First-principles data

| crystal | case | method | remark | ionisation energy (face with the higher vacuum level) [eV] | ionisation energy (face with the lower vacuum level) [eV] | electron affinity (face with the higher vacuum level) [eV] | electron affinity (face with the lower vacuum level) [eV] | calculated band gap (counting any surface states) [eV] |
|---|---|---|---|---|---|---|---|---|
| isolated slab with 5 metal-atom layers built from bulk antipolar Pbca Hf$_{0.5}$Zr$_{0.5}$O$_2$ in the (211) orientation | 10.0 × 5.2 × 5.1 Å indexing cell, Hf,Zr alternating planes, laterally relaxed, areas of the bulk-cut cell, bare | one-shot HSE06 on r2SCAN+rVV10 orbitals and geometries | not checked against measurements; the k-mesh can miss a band edge | 7.91 | 7.85 | 2.62 | 2.56 | 5.29 |